{"formula": "CoRbH4", "sg": "No. 12", "xc": "r2SCAN", "volume per atom [A^3/atom]": 12.2}
{"formula": "PuY3Rb3O8", "sg": "No. 166", "xc": "r2SCAN", "volume per atom [A^3/atom]": 18.4}
{"formula": "Pt2Sc6C", "sg": "No. 14", "xc": "r2SCAN", "volume per atom [A^3/atom]": 19.4}
{"formula": "Rb3Cs5Br8", "sg": "No. 166", "xc": "r²SCAN+rVV10", "volume per atom [A^3/atom]": 44.4}
{"formula": "Rb2SbBrCl6", "sg": "No. 2", "xc": "r²SCAN+rVV10", "volume per atom [A^3/atom]": 33.8}
{"formula": "AuRh2La2", "sg": "No. 65", "xc": "r2SCAN", "volume per atom [A^3/atom]": 23.2}
{"formula": "YLaAs", "sg": "No. 139", "xc": "r²SCAN+rVV10", "volume per atom [A^3/atom]": 25.6}
{"formula": "DyLa2Tl3Te6", "sg": "No. 12", "xc": "r²SCAN+rVV10", "volume per atom [A^3/atom]": 36.2}
{"formula": "Dy3CeRb4S8", "sg": "No. 166", "xc": "r²SCAN+rVV10", "volume per atom [A^3/atom]": 27.5}
{"formula": "ZnIrRhHf", "sg": "No. 216", "xc": "r2SCAN", "volume per atom [A^3/atom]": 15.3}
{"formula": "Tl2KFrCl8", "sg": "No. 82", "xc": "r²SCAN+rVV10", "volume per atom [A^3/atom]": 33.1}
{"formula": "AuPuSbH", "sg": "No. 129", "xc": "r2SCAN", "volume per atom [A^3/atom]": 18.6}